First-principles data

| Crystal | Case | Method | Remark | Initial-state O 1s binding energy relative to the average for oxygen in the defect-free film [eV] | Initial-state O 1s core-level binding energy shift relative to the same atom in the defect-free structure [eV] |
|---|---|---|---|---|---|
| amorphous InGaZnO$_{4}$ generated with a cooling rate of 270 K/ps | O atom (bonded to 3 In and 1 Zn; 3.00 Å from the defect) at interstitial H (charge -1; as a hydroxyl; nearest metals In at 2.5 Å, In at 2.5 Å, In at 2.8 Å, Zn at 2.8 Å and In at 3.0 Å) | r2SCAN | not checked against measurements; a learned potential made the glass; metals trap two of the electrons, and in HSE06 such forms are almost never as stable as charge +1; without the cell's charged background, about 0.2 eV higher per unit of positive charge; with the core hole its sign may differ | -0.01 | -0.66 |